At the RPBE on rescaled r2SCAN geometries level, a free-standing 0.66 nm thick (112) film of NbP [I41md] (6 atomic layers, unlike faces with the top one Nb-terminated, with 3.4 O atoms/nm² adsorbed in an ordered layer on the top face, 300 K, current along [1-10]) (remark: not checked against measurements; for the clean film: functionals differ widely on its moments) shows a G_bal/G_bal,clean along the same crystal direction of 0.567.
According to RPBE on rescaled r2SCAN geometries, a free-standing 0.71 nm thick (111) film of Al₃Sc [Pm3̄m] (3 atomic layers thick, top surface covered by an ordered nitrogen overlayer at 3.5 atoms nm⁻², T = 300 K, current ∥ [101̄]) (remark: not checked against measurements; for the clean film: very sensitive to the Fermi level) has a G_bal/G_bal,clean along the same crystal direction of 1.35.
According to RPBE on rescaled r2SCAN geometries, a free-standing 0.87 nm thick (111) film of Si₂Ti [Fddd] (axes labelled so that a is shortest and c longest, 14-layer slab, both surfaces Si-terminated, cut plane 0.28 Å above the next Si layer, 4.4 H atoms/nm² in an ordered overlayer on the upper surface, T = 300 K, transport along [101̄]) (remark: not checked against measurements; for the clean film: partly reconstructed from the ideal cut) has a G_bal/G_bal,clean along the same crystal direction of 0.849.